Relaxed structures from a DFT study of Al substituting for Si at the (114)[1-10] symmetric tilt grain boundary in C11b MoSi2

They can include metastable forms and reference structures, such as a clean host or a free molecule. Learned potentials proposed many of the starting structures, and made any amorphous part.

A periodic cell (AlMo48Si95), relaxed in r2SCAN with the first 24 atoms held:
144
Lattice="6.792 -5.9819 0 6.792 5.9819 0 0 0 24.0344" pbc="T T T"
Si 7.597 -3.349 0.242
Si 5.333 2.633 0.242
Si 9.861 2.633 0.242
Mo 2.32 -0.952 0.492
Mo 6.848 -0.952 0.492
Mo 11.376 -0.952 0.492
Si 2.655 1.518 0.981
Si 7.183 1.518 0.981
Si 11.711 1.518 0.981
Si 4.716 -1.73 1.651
Si 9.244 -1.73 1.651
Si 6.98 4.252 1.651
Si 2.054 0.121 22.04
Si 6.582 0.121 22.04
Si 11.11 0.121 22.04
Si 6.552 -2.538 22.349
Si 4.288 3.444 22.349
Si 8.816 3.444 22.349
Mo 6.556 -5.119 22.925
Mo 4.292 0.863 22.925
Mo 8.82 0.863 22.925
Si 4.53 -1.563 23.307
Si 9.058 -1.563 23.307
Si 6.794 4.419 23.307
Mo 7.043 -5.203 2.056
Mo 4.779 0.779 2.057
Mo 9.307 0.78 2.058
Si 6.968 -2.636 2.556
Si 4.705 3.346 2.557
Si 9.233 3.345 2.557
Si 2.486 -0.052 3.007
Si 7.014 -0.051 3.008
Si 11.542 -0.051 3.008
Mo 4.737 -3.477 3.508
Mo 9.265 -3.479 3.503
Mo 7.002 2.505 3.508
Si 4.743 -0.903 4.05
Si 9.271 -0.904 4.051
Si 7.007 5.079 4.05
Si 7.002 -4.334 4.487
Si 4.737 1.648 4.488
Si 9.265 1.646 4.49
Mo 2.483 -1.775 4.986
Mo 7.011 -1.772 4.982
Mo 11.54 -1.772 4.983
Si 2.478 0.785 5.5
Si 7.006 0.783 5.504
Si 11.535 0.782 5.505
Si 4.743 -2.626 5.973
Si 9.272 -2.625 5.973
Si 7.008 3.356 5.974
Mo 0.215 -0.061 6.465
Mo 4.748 -0.06 6.463
Mo 9.274 -0.064 6.47
Si 7.007 -3.467 6.993
Si 4.747 2.515 6.996
Si 9.274 2.51 7.002
Si 2.48 -0.904 7.467
Si 7.011 -0.901 7.469
Si 11.535 -0.902 7.474
Mo 2.48 1.628 7.908
Mo 7.011 1.639 7.958
Mo 11.532 1.639 7.959
Si 9.274 -1.764 8.496
Si 4.746 -1.746 8.468
Si 7.003 4.236 8.47
Si 7.033 -5.187 8.911
Si 4.731 0.795 8.913
Si 9.278 0.775 8.909
Mo 6.965 -2.624 9.39
Mo 9.261 3.348 9.407
Mo 4.767 3.359 9.399
Si 2.49 -0.142 10.031
Si 7.01 -0.12 10.012
Si 11.535 -0.122 10.019
Si 4.77 -3.452 10.331
Al 9.277 -3.506 10.325
Si 7.038 2.534 10.327
Mo 4.782 -0.874 10.909
Mo 9.298 -0.839 10.928
Mo 7.04 5.114 10.917
Si 6.803 -4.417 11.283
Si 4.54 1.554 11.293
Si 9.06 1.57 11.288
Si 3.741 -2.636 12.266
Si 8.251 -2.625 12.27
Si 5.995 3.345 12.258
Mo 6.741 0.949 12.513
Mo 11.271 0.949 12.516
Mo 2.185 0.935 12.56
Si 1.872 -1.533 13
Si 6.404 -1.521 13.01
Si 10.928 -1.524 12.995
Si 6.617 -4.255 13.666
Si 4.334 1.72 13.674
Si 8.87 1.727 13.668
Mo 4.285 -0.789 14.088
Mo 8.812 -0.78 14.085
Mo 6.545 5.198 14.083
Si 4.359 -3.355 14.581
Si 8.878 -3.353 14.588
Si 6.616 2.631 14.58
Si 2.047 0.046 15.034
Si 6.575 0.046 15.032
Si 11.105 0.045 15.03
Mo 6.587 -2.509 15.543
Mo 4.323 3.471 15.535
Mo 8.851 3.471 15.534
Si 6.583 -5.082 16.073
Si 4.318 0.899 16.073
Si 8.848 0.9 16.072
Si 4.323 -1.653 16.512
Si 8.852 -1.652 16.513
Si 6.588 4.33 16.51
Mo 2.051 1.767 17.02
Mo 6.578 1.769 17.014
Mo 11.106 1.768 17.014
Si 2.055 -0.788 17.526
Si 6.583 -0.788 17.527
Si 11.111 -0.788 17.525
Si 6.582 -3.36 17.997
Si 4.318 2.622 17.995
Si 8.846 2.622 17.995
Mo 4.316 0.055 18.493
Mo 8.845 0.056 18.492
Mo 13.372 0.054 18.492
Si 4.317 -2.516 19.024
Si 8.845 -2.516 19.024
Si 6.581 3.466 19.023
Si 2.053 0.897 19.493
Si 6.581 0.898 19.492
Si 11.11 0.898 19.492
Mo 2.056 -1.644 19.984
Mo 6.584 -1.643 19.985
Mo 11.113 -1.643 19.984
Si 6.584 -4.236 20.491
Si 4.32 1.746 20.491
Si 8.848 1.746 20.491
Si 4.314 -0.784 20.93
Si 8.842 -0.784 20.93
Si 6.578 5.197 20.93
Mo 4.329 -3.35 21.43
Mo 8.857 -3.35 21.43
Mo 6.593 2.632 21.43

A periodic cell (AlMo48Si95), relaxed in r2SCAN with the first 24 atoms held:
144
Lattice="6.792 -5.9819 0 6.792 5.9819 0 0 0 24.0344" pbc="T T T"
Si 7.597 -3.349 0.242
Si 5.333 2.633 0.242
Si 9.861 2.633 0.242
Mo 2.32 -0.952 0.492
Mo 6.848 -0.952 0.492
Mo 11.376 -0.952 0.492
Si 2.655 1.518 0.981
Si 7.183 1.518 0.981
Si 11.711 1.518 0.981
Si 4.716 -1.73 1.651
Si 9.244 -1.73 1.651
Si 6.98 4.252 1.651
Si 2.054 0.121 22.04
Si 6.582 0.121 22.04
Si 11.11 0.121 22.04
Si 6.552 -2.538 22.349
Si 4.288 3.444 22.349
Si 8.816 3.444 22.349
Mo 6.556 -5.119 22.925
Mo 4.292 0.863 22.925
Mo 8.82 0.863 22.925
Si 4.53 -1.563 23.307
Si 9.058 -1.563 23.307
Si 6.794 4.419 23.307
Mo 7.044 -5.203 2.059
Mo 4.78 0.779 2.058
Mo 9.308 0.779 2.058
Si 6.97 -2.636 2.559
Si 4.706 3.345 2.558
Si 9.234 3.345 2.558
Si 2.488 -0.052 3.009
Si 7.015 -0.052 3.008
Si 11.543 -0.051 3.009
Mo 4.74 -3.478 3.51
Mo 9.267 -3.478 3.509
Mo 7.003 2.503 3.506
Si 4.745 -0.905 4.051
Si 9.274 -0.905 4.051
Si 7.009 5.077 4.05
Si 7.004 -4.336 4.49
Si 4.74 1.646 4.489
Si 9.268 1.646 4.49
Mo 2.487 -1.775 4.988
Mo 7.014 -1.774 4.992
Mo 11.541 -1.774 4.987
Si 2.482 0.782 5.505
Si 7.009 0.782 5.502
Si 11.538 0.782 5.506
Si 4.747 -2.627 5.979
Si 9.276 -2.626 5.978
Si 7.011 3.354 5.97
Mo 0.222 -0.06 6.466
Mo 4.746 -0.063 6.467
Mo 9.28 -0.063 6.465
Si 7.013 -3.476 7
Si 4.747 2.511 6.999
Si 9.281 2.511 7.002
Si 2.489 -0.909 7.472
Si 7.014 -0.897 7.479
Si 11.538 -0.906 7.472
Mo 7.011 1.658 7.936
Mo 2.487 1.634 7.96
Mo 11.536 1.635 7.963
Si 4.764 -1.747 8.496
Si 9.26 -1.747 8.489
Si 7.012 4.23 8.464
Si 7.018 -5.205 8.908
Si 4.762 0.778 8.907
Si 9.28 0.773 8.908
Mo 7.003 -2.681 9.411
Mo 4.736 3.343 9.406
Mo 9.265 3.339 9.413
Si 2.48 -0.128 10.013
Al 7.017 -0.111 10.037
Si 11.559 -0.129 10.024
Si 4.776 -3.453 10.338
Si 9.314 -3.463 10.332
Si 7.037 2.536 10.321
Mo 4.727 -0.886 10.941
Mo 9.368 -0.902 10.938
Mo 7.048 5.102 10.899
Si 6.789 -4.443 11.291
Si 4.552 1.545 11.277
Si 9.02 1.514 11.281
Si 3.676 -2.657 12.239
Si 8.25 -2.647 12.25
Si 5.998 3.352 12.255
Mo 2.22 0.936 12.507
Mo 11.251 0.948 12.523
Mo 6.708 0.967 12.561
Si 1.863 -1.519 13.015
Si 6.397 -1.509 12.965
Si 10.93 -1.528 13.006
Si 6.597 -4.248 13.664
Si 4.341 1.731 13.66
Si 8.859 1.729 13.668
Mo 4.279 -0.782 14.08
Mo 8.806 -0.784 14.084
Mo 6.535 5.204 14.081
Si 4.348 -3.344 14.573
Si 8.877 -3.35 14.575
Si 6.61 2.634 14.585
Si 6.57 0.042 15.033
Si 2.045 0.05 15.028
Si 11.093 0.051 15.028
Mo 6.584 -2.509 15.532
Mo 4.317 3.475 15.532
Mo 8.846 3.477 15.538
Si 6.577 -5.08 16.069
Si 4.316 0.903 16.068
Si 8.841 0.903 16.07
Si 4.321 -1.651 16.508
Si 8.847 -1.649 16.507
Si 6.582 4.333 16.509
Mo 2.047 1.771 17.01
Mo 6.574 1.771 17.017
Mo 11.102 1.771 17.013
Si 2.052 -0.786 17.524
Si 6.579 -0.786 17.524
Si 11.107 -0.786 17.524
Si 6.579 -3.357 17.991
Si 4.314 2.623 17.994
Si 8.842 2.624 17.994
Mo 4.313 0.057 18.49
Mo 8.841 0.056 18.491
Mo 13.369 0.058 18.49
Si 4.314 -2.514 19.022
Si 8.842 -2.514 19.021
Si 6.578 3.468 19.022
Si 2.051 0.899 19.49
Si 6.579 0.899 19.491
Si 11.107 0.899 19.49
Mo 2.054 -1.642 19.983
Mo 6.582 -1.643 19.983
Mo 11.11 -1.642 19.983
Si 6.582 -4.235 20.49
Si 4.318 1.747 20.49
Si 8.846 1.747 20.49
Si 4.313 -0.783 20.929
Si 8.841 -0.783 20.929
Si 6.577 5.199 20.929
Mo 4.328 -3.349 21.429
Mo 8.856 -3.349 21.429
Mo 6.592 2.632 21.43

A slab (AlMo48Si95, net moment 1.4 μB), relaxed in r2SCAN with the first 24 atoms held:
144
Lattice="6.792 -5.9819 0 6.792 5.9819 0 0 0 35.92" pbc="T T F"
Si 2.052 0.13 16.226
Si 6.58 0.13 16.226
Si 11.108 0.13 16.226
Si 6.548 -2.53 16.537
Si 4.284 3.452 16.537
Si 8.812 3.452 16.537
Mo 6.553 -5.111 17.121
Mo 4.289 0.871 17.121
Mo 8.817 0.871 17.121
Si 4.532 -1.551 17.494
Si 9.06 -1.551 17.494
Si 6.796 4.431 17.494
Si 7.612 -3.339 18.455
Si 5.348 2.643 18.455
Si 9.876 2.643 18.455
Mo 2.321 -0.945 18.718
Mo 6.849 -0.945 18.718
Mo 11.377 -0.945 18.718
Si 2.659 1.523 19.21
Si 7.187 1.523 19.21
Si 11.715 1.523 19.21
Si 4.719 -1.729 19.872
Si 9.247 -1.729 19.872
Si 6.983 4.253 19.872
Si 4.021 -2.664 6.495
Si 8.549 -2.664 6.495
Si 6.285 3.318 6.495
Mo 2.046 0.941 6.883
Mo 6.574 0.941 6.883
Mo 11.102 0.941 6.883
Si 1.989 -1.564 7.262
Si 6.517 -1.564 7.262
Si 11.045 -1.564 7.262
Si 6.567 -4.23 7.659
Si 4.303 1.751 7.66
Si 8.831 1.751 7.659
Mo 4.311 -0.801 8.267
Mo 8.839 -0.801 8.267
Mo 6.575 5.181 8.267
Si 4.335 -3.384 8.798
Si 8.863 -3.384 8.798
Si 6.599 2.598 8.798
Si 2.05 0.057 9.235
Si 6.578 0.057 9.235
Si 11.106 0.057 9.235
Mo 6.578 -2.504 9.715
Mo 4.314 3.478 9.715
Mo 8.842 3.478 9.715
Si 6.58 -5.054 10.209
Si 4.316 0.927 10.209
Si 8.844 0.928 10.209
Si 4.318 -1.641 10.687
Si 8.846 -1.641 10.687
Si 6.582 4.341 10.687
Mo 2.05 1.774 11.224
Mo 6.578 1.774 11.224
Mo 11.106 1.774 11.224
Si 2.053 -0.785 11.707
Si 6.58 -0.785 11.707
Si 11.108 -0.785 11.707
Si 6.58 -3.359 12.182
Si 4.316 2.623 12.182
Si 8.844 2.623 12.182
Mo 4.315 0.063 12.678
Mo 8.843 0.063 12.678
Mo 13.371 0.063 12.678
Si 4.314 -2.508 13.21
Si 8.842 -2.508 13.21
Si 6.578 3.474 13.21
Si 2.051 0.905 13.679
Si 6.579 0.905 13.679
Si 11.107 0.905 13.679
Mo 2.054 -1.634 14.178
Mo 6.582 -1.634 14.178
Mo 11.11 -1.634 14.178
Si 6.581 -4.227 14.678
Si 4.317 1.755 14.678
Si 8.845 1.755 14.678
Si 4.311 -0.773 15.113
Si 8.839 -0.773 15.113
Si 6.575 5.209 15.113
Mo 4.327 -3.341 15.626
Mo 8.855 -3.341 15.626
Mo 6.59 2.641 15.626
Mo 7.045 -5.199 20.284
Mo 4.781 0.784 20.283
Mo 9.31 0.784 20.282
Si 6.971 -2.633 20.781
Si 4.707 3.35 20.782
Si 9.235 3.35 20.782
Si 2.487 -0.046 21.237
Si 7.015 -0.046 21.236
Si 11.544 -0.047 21.237
Mo 4.738 -3.474 21.733
Mo 9.265 -3.474 21.733
Mo 7.002 2.509 21.733
Si 4.744 -0.903 22.273
Si 9.272 -0.903 22.273
Si 7.008 5.08 22.276
Si 7.003 -4.332 22.714
Si 4.738 1.65 22.713
Si 9.267 1.65 22.712
Mo 2.485 -1.769 23.215
Mo 7.012 -1.77 23.211
Mo 11.54 -1.769 23.215
Si 2.478 0.789 23.74
Si 7.006 0.79 23.736
Si 11.536 0.789 23.738
Si 4.747 -2.628 24.2
Si 9.273 -2.627 24.2
Si 7.01 3.357 24.202
Mo 0.216 -0.058 24.695
Mo 4.743 -0.058 24.686
Mo 9.275 -0.056 24.686
Si 7.011 -3.472 25.229
Si 4.744 2.509 25.229
Si 9.274 2.511 25.227
Si 2.478 -0.9 25.715
Si 7.009 -0.902 25.705
Si 11.538 -0.901 25.713
Mo 2.478 1.648 26.196
Mo 7.008 1.65 26.191
Mo 11.539 1.647 26.195
Si 4.742 -1.774 26.673
Si 9.272 -1.77 26.674
Si 7.008 4.208 26.682
Si 7.008 -5.207 27.147
Si 4.752 0.769 27.119
Si 9.3 0.768 27.117
Mo 7.011 -2.594 27.617
Mo 4.729 3.344 27.645
Mo 9.277 3.346 27.64
Si 2.456 -0.076 28.286
Si 7.002 -0.064 28.257
Si 11.546 -0.058 28.303
Si 4.721 -3.413 28.625
Si 9.23 -3.4 28.639
Si 6.954 2.565 28.657
Mo 4.747 -0.895 29.023
Mo 9.269 -0.889 29.024
Mo 7.001 5.023 29.019
Si 4.546 1.479 29.43
Si 9.022 1.489 29.419
Al 6.922 -4.469 29.572

A slab (AlMo48Si95, net moment 1.7 μB), relaxed in r2SCAN with the first 24 atoms held:
144
Lattice="6.792 -5.9819 0 6.792 5.9819 0 0 0 35.92" pbc="T T F"
Si 2.052 0.13 16.226
Si 6.58 0.13 16.226
Si 11.108 0.13 16.226
Si 6.548 -2.53 16.537
Si 4.284 3.452 16.537
Si 8.812 3.452 16.537
Mo 6.553 -5.111 17.121
Mo 4.289 0.871 17.121
Mo 8.817 0.871 17.121
Si 4.532 -1.551 17.494
Si 9.06 -1.551 17.494
Si 6.796 4.431 17.494
Si 7.612 -3.339 18.455
Si 5.348 2.643 18.455
Si 9.876 2.643 18.455
Mo 2.321 -0.945 18.718
Mo 6.849 -0.945 18.718
Mo 11.377 -0.945 18.718
Si 2.659 1.523 19.21
Si 7.187 1.523 19.21
Si 11.715 1.523 19.21
Si 4.719 -1.729 19.872
Si 9.247 -1.729 19.872
Si 6.983 4.253 19.872
Si 4.064 -2.634 6.5
Si 9.084 -2.634 6.499
Si 6.564 3.326 6.459
Mo 2.022 0.96 6.878
Mo 6.584 0.979 6.863
Mo 11.143 0.96 6.878
Al 6.579 -1.687 7.186
Si 2.018 -1.55 7.248
Si 11.139 -1.549 7.246
Si 6.582 -4.276 7.727
Si 4.316 1.742 7.665
Si 8.848 1.743 7.665
Mo 4.295 -0.792 8.278
Mo 8.868 -0.792 8.276
Mo 6.582 5.179 8.262
Si 4.361 -3.366 8.793
Si 8.802 -3.367 8.794
Si 6.583 2.589 8.789
Si 6.581 0.031 9.203
Si 2.071 0.066 9.232
Si 11.093 0.067 9.232
Mo 6.581 -2.519 9.748
Mo 4.317 3.482 9.703
Mo 8.846 3.482 9.704
Si 6.581 -5.066 10.229
Si 4.32 0.929 10.206
Si 8.844 0.929 10.206
Si 4.319 -1.637 10.692
Si 8.845 -1.637 10.691
Si 6.582 4.334 10.682
Mo 2.057 1.775 11.226
Mo 6.582 1.77 11.222
Mo 11.108 1.775 11.226
Si 2.053 -0.786 11.706
Si 6.582 -0.783 11.704
Si 11.11 -0.786 11.706
Si 6.582 -3.358 12.185
Si 4.319 2.621 12.178
Si 8.846 2.621 12.178
Mo 4.317 0.063 12.681
Mo 8.845 0.063 12.681
Mo 13.373 0.06 12.681
Si 4.316 -2.508 13.211
Si 8.844 -2.508 13.211
Si 6.58 3.472 13.207
Si 2.052 0.906 13.678
Si 6.58 0.904 13.678
Si 11.107 0.906 13.678
Mo 2.055 -1.634 14.178
Mo 6.583 -1.635 14.182
Mo 11.111 -1.634 14.178
Si 6.582 -4.228 14.679
Si 4.318 1.756 14.677
Si 8.846 1.756 14.677
Si 4.312 -0.773 15.114
Si 8.84 -0.773 15.114
Si 6.576 5.207 15.115
Mo 4.327 -3.342 15.628
Mo 8.856 -3.342 15.628
Mo 6.591 2.641 15.627
Mo 7.046 -5.198 20.284
Mo 4.782 0.784 20.284
Mo 9.309 0.784 20.284
Si 6.971 -2.632 20.782
Si 4.707 3.35 20.782
Si 9.235 3.35 20.782
Si 2.488 -0.047 21.236
Si 7.016 -0.047 21.236
Si 11.544 -0.047 21.236
Mo 4.738 -3.473 21.735
Mo 9.266 -3.473 21.735
Mo 7.002 2.509 21.735
Si 4.745 -0.902 22.273
Si 9.273 -0.902 22.273
Si 7.01 5.08 22.273
Si 7.003 -4.332 22.713
Si 4.739 1.65 22.713
Si 9.267 1.65 22.713
Mo 2.486 -1.769 23.215
Mo 7.013 -1.769 23.215
Mo 11.541 -1.769 23.215
Si 2.48 0.79 23.738
Si 7.008 0.79 23.738
Si 11.536 0.79 23.738
Si 4.748 -2.625 24.2
Si 9.276 -2.625 24.2
Si 7.012 3.357 24.2
Mo 0.217 -0.057 24.69
Mo 4.745 -0.057 24.69
Mo 9.273 -0.057 24.69
Si 7.013 -3.47 25.229
Si 4.749 2.512 25.229
Si 9.277 2.512 25.229
Si 2.482 -0.901 25.708
Si 7.01 -0.901 25.708
Si 11.538 -0.901 25.708
Mo 2.482 1.65 26.193
Mo 7.01 1.65 26.193
Mo 11.538 1.65 26.193
Si 4.745 -1.771 26.679
Si 9.273 -1.771 26.679
Si 7.009 4.211 26.679
Si 7.031 -5.211 27.121
Si 4.767 0.771 27.121
Si 9.295 0.771 27.121
Mo 7.006 -2.631 27.64
Mo 4.742 3.351 27.64
Mo 9.27 3.351 27.64
Si 2.47 -0.079 28.255
Si 6.998 -0.079 28.255
Si 11.526 -0.079 28.255
Si 4.682 -3.392 28.651
Si 9.21 -3.392 28.651
Si 6.946 2.59 28.651
Mo 4.742 -0.885 29.031
Mo 9.27 -0.885 29.031
Mo 7.006 5.097 29.031
Si 6.708 -4.49 29.423
Si 4.444 1.492 29.423
Si 8.972 1.492 29.423

A slab (AlMo48Si95, net moment 1.5 μB), relaxed in r2SCAN with the first 24 atoms held:
144
Lattice="6.792 -5.9819 0 6.792 5.9819 0 0 0 35.92" pbc="T T F"
Si 2.052 0.13 16.226
Si 6.58 0.13 16.226
Si 11.108 0.13 16.226
Si 6.548 -2.53 16.537
Si 4.284 3.452 16.537
Si 8.812 3.452 16.537
Mo 6.553 -5.111 17.121
Mo 4.289 0.871 17.121
Mo 8.817 0.871 17.121
Si 4.532 -1.551 17.494
Si 9.06 -1.551 17.494
Si 6.796 4.431 17.494
Si 7.612 -3.339 18.455
Si 5.348 2.643 18.455
Si 9.876 2.643 18.455
Mo 2.321 -0.945 18.718
Mo 6.849 -0.945 18.718
Mo 11.377 -0.945 18.718
Si 2.659 1.523 19.21
Si 7.187 1.523 19.21
Si 11.715 1.523 19.21
Si 4.719 -1.729 19.872
Si 9.247 -1.729 19.872
Si 6.983 4.253 19.872
Si 4.021 -2.664 6.495
Si 8.548 -2.664 6.495
Si 6.284 3.318 6.495
Mo 2.046 0.941 6.883
Mo 6.574 0.942 6.883
Mo 11.102 0.941 6.883
Si 1.989 -1.564 7.261
Si 6.517 -1.564 7.262
Si 11.044 -1.564 7.262
Si 6.567 -4.231 7.66
Si 4.303 1.752 7.659
Si 8.831 1.751 7.66
Mo 4.311 -0.801 8.266
Mo 8.839 -0.801 8.266
Mo 6.575 5.181 8.266
Si 4.335 -3.384 8.798
Si 8.863 -3.384 8.798
Si 6.599 2.598 8.798
Si 2.05 0.057 9.235
Si 6.578 0.057 9.235
Si 11.106 0.057 9.235
Mo 6.578 -2.504 9.714
Mo 4.314 3.478 9.714
Mo 8.842 3.478 9.714
Si 6.58 -5.055 10.209
Si 4.316 0.927 10.209
Si 8.844 0.927 10.209
Si 4.318 -1.641 10.687
Si 8.846 -1.641 10.687
Si 6.582 4.341 10.687
Mo 2.05 1.774 11.224
Mo 6.578 1.774 11.224
Mo 11.106 1.774 11.224
Si 2.053 -0.785 11.707
Si 6.58 -0.785 11.706
Si 11.108 -0.785 11.707
Si 6.58 -3.359 12.182
Si 4.316 2.623 12.182
Si 8.844 2.623 12.182
Mo 4.315 0.063 12.678
Mo 8.843 0.063 12.678
Mo 13.371 0.063 12.678
Si 4.314 -2.508 13.21
Si 8.842 -2.508 13.21
Si 6.578 3.474 13.21
Si 2.051 0.905 13.679
Si 6.579 0.905 13.679
Si 11.107 0.905 13.679
Mo 2.054 -1.634 14.178
Mo 6.582 -1.634 14.178
Mo 11.11 -1.634 14.178
Si 6.581 -4.227 14.678
Si 4.317 1.755 14.678
Si 8.845 1.755 14.678
Si 4.311 -0.773 15.113
Si 8.839 -0.773 15.113
Si 6.575 5.209 15.113
Mo 4.327 -3.341 15.626
Mo 8.855 -3.341 15.626
Mo 6.591 2.641 15.626
Mo 7.046 -5.199 20.277
Mo 4.783 0.783 20.281
Mo 9.31 0.783 20.281
Si 6.972 -2.634 20.783
Si 4.708 3.35 20.784
Si 9.236 3.35 20.784
Si 2.488 -0.047 21.237
Si 7.016 -0.048 21.239
Si 11.544 -0.046 21.238
Mo 4.739 -3.473 21.728
Mo 9.267 -3.474 21.728
Mo 7.003 2.506 21.731
Si 4.745 -0.904 22.274
Si 9.275 -0.904 22.275
Si 7.01 5.08 22.273
Si 7.004 -4.333 22.714
Si 4.74 1.65 22.714
Si 9.267 1.649 22.714
Mo 2.487 -1.771 23.212
Mo 7.014 -1.775 23.216
Mo 11.542 -1.77 23.211
Si 2.481 0.79 23.734
Si 7.008 0.787 23.74
Si 11.536 0.79 23.736
Si 4.749 -2.628 24.2
Si 9.276 -2.628 24.2
Si 7.013 3.353 24.202
Mo 0.218 -0.073 24.657
Mo 4.747 -0.061 24.689
Mo 9.272 -0.061 24.69
Si 4.744 2.514 25.229
Si 9.282 2.512 25.23
Si 7.013 -3.489 25.252
Si 2.462 -0.889 25.72
Si 7.01 -0.909 25.709
Si 11.56 -0.888 25.722
Mo 7.009 1.647 26.195
Mo 2.519 1.662 26.17
Mo 11.505 1.661 26.176
Si 4.738 -1.773 26.671
Si 9.28 -1.774 26.672
Si 7.007 4.192 26.701
Al 7.043 -5.24 27.141
Si 4.772 0.765 27.122
Si 9.291 0.763 27.124
Mo 7.001 -2.593 27.659
Mo 4.737 3.345 27.659
Mo 9.276 3.335 27.661
Si 2.458 -0.109 28.27
Si 6.995 -0.086 28.26
Si 11.532 -0.097 28.269
Si 4.7 -3.398 28.632
Si 9.176 -3.407 28.623
Si 6.941 2.559 28.654
Mo 4.732 -0.895 29.03
Mo 9.271 -0.901 29.033
Mo 7.002 5.031 29.088
Si 4.378 1.473 29.419
Si 8.987 1.473 29.43
Si 6.633 -4.54 29.473

A slab (AlMo48Si95, net moment 1.4 μB), relaxed in r2SCAN with the first 24 atoms held:
144
Lattice="6.792 -5.9819 0 6.792 5.9819 0 0 0 35.92" pbc="T T F"
Si 2.052 0.13 16.226
Si 6.58 0.13 16.226
Si 11.108 0.13 16.226
Si 6.548 -2.53 16.537
Si 4.284 3.452 16.537
Si 8.812 3.452 16.537
Mo 6.553 -5.111 17.121
Mo 4.289 0.871 17.121
Mo 8.817 0.871 17.121
Si 4.532 -1.551 17.494
Si 9.06 -1.551 17.494
Si 6.796 4.431 17.494
Si 7.612 -3.339 18.455
Si 5.348 2.643 18.455
Si 9.876 2.643 18.455
Mo 2.321 -0.945 18.718
Mo 6.849 -0.945 18.718
Mo 11.377 -0.945 18.718
Si 2.659 1.523 19.21
Si 7.187 1.523 19.21
Si 11.715 1.523 19.21
Si 4.719 -1.729 19.872
Si 9.247 -1.729 19.872
Si 6.983 4.253 19.872
Si 4.021 -2.664 6.495
Si 8.549 -2.664 6.495
Si 6.285 3.318 6.495
Mo 2.046 0.941 6.883
Mo 6.574 0.941 6.883
Mo 11.102 0.941 6.883
Si 1.989 -1.564 7.262
Si 6.517 -1.564 7.262
Si 11.045 -1.564 7.262
Si 6.567 -4.23 7.659
Si 4.303 1.752 7.659
Si 8.831 1.752 7.659
Mo 4.311 -0.801 8.266
Mo 8.839 -0.801 8.266
Mo 6.575 5.181 8.266
Si 4.335 -3.384 8.798
Si 8.863 -3.384 8.798
Si 6.599 2.598 8.798
Si 2.05 0.057 9.235
Si 6.578 0.057 9.235
Si 11.106 0.057 9.235
Mo 6.578 -2.504 9.715
Mo 4.314 3.478 9.715
Mo 8.842 3.478 9.715
Si 6.58 -5.054 10.209
Si 4.316 0.927 10.209
Si 8.844 0.928 10.209
Si 4.318 -1.641 10.687
Si 8.846 -1.641 10.687
Si 6.582 4.341 10.687
Mo 2.05 1.774 11.224
Mo 6.578 1.774 11.224
Mo 11.106 1.774 11.224
Si 2.053 -0.785 11.707
Si 6.58 -0.785 11.707
Si 11.108 -0.785 11.707
Si 6.58 -3.359 12.182
Si 4.316 2.623 12.182
Si 8.844 2.623 12.182
Mo 4.315 0.063 12.678
Mo 8.843 0.063 12.678
Mo 13.371 0.063 12.678
Si 4.314 -2.508 13.21
Si 8.842 -2.508 13.21
Si 6.578 3.474 13.21
Si 2.051 0.905 13.679
Si 6.579 0.905 13.679
Si 11.107 0.905 13.679
Mo 2.054 -1.634 14.178
Mo 6.582 -1.634 14.178
Mo 11.11 -1.634 14.178
Si 6.581 -4.227 14.678
Si 4.317 1.755 14.678
Si 8.845 1.755 14.678
Si 4.311 -0.773 15.113
Si 8.839 -0.773 15.113
Si 6.575 5.209 15.113
Mo 4.327 -3.341 15.626
Mo 8.855 -3.341 15.626
Mo 6.591 2.641 15.626
Mo 7.046 -5.198 20.281
Mo 4.782 0.783 20.282
Mo 9.309 0.783 20.284
Si 6.971 -2.631 20.785
Si 4.708 3.349 20.781
Si 9.235 3.348 20.782
Si 2.488 -0.047 21.236
Si 7.016 -0.047 21.239
Si 11.544 -0.046 21.237
Mo 4.738 -3.473 21.734
Mo 9.267 -3.474 21.732
Mo 7.002 2.507 21.73
Si 4.746 -0.904 22.274
Si 9.273 -0.903 22.274
Si 7.009 5.078 22.272
Si 7.003 -4.331 22.712
Si 4.74 1.648 22.713
Si 9.267 1.648 22.715
Mo 2.487 -1.77 23.212
Mo 7.014 -1.767 23.218
Mo 11.541 -1.77 23.21
Si 2.48 0.788 23.732
Si 7.008 0.786 23.742
Si 11.536 0.79 23.737
Si 4.746 -2.624 24.207
Si 9.275 -2.626 24.202
Si 7.012 3.352 24.199
Mo 0.219 -0.054 24.684
Mo 4.74 -0.062 24.692
Mo 9.28 -0.064 24.693
Si 7.01 -3.463 25.227
Si 4.748 2.508 25.223
Si 9.276 2.504 25.23
Si 2.482 -0.912 25.699
Si 7.008 -0.88 25.747
Si 11.539 -0.909 25.7
Mo 2.482 1.645 26.186
Mo 11.539 1.647 26.193
Mo 7.01 1.671 26.171
Si 4.769 -1.768 26.71
Si 9.257 -1.775 26.701
Si 7.006 4.212 26.672
Si 7.034 -5.211 27.112
Si 4.727 0.758 27.122
Si 9.286 0.757 27.128
Mo 7.01 -2.658 27.644
Mo 4.76 3.342 27.637
Mo 9.262 3.335 27.651
Si 2.448 -0.054 28.247
Si 11.565 -0.075 28.238
Al 7.002 -0.063 28.381
Si 9.286 -3.44 28.628
Si 4.692 -3.404 28.65
Si 7.01 2.593 28.658
Mo 7.019 5.094 29.027
Mo 4.596 -0.916 29.064
Mo 9.405 -0.941 29.054
Si 6.759 -4.481 29.41
Si 9.075 1.415 29.44
Si 4.924 1.452 29.423
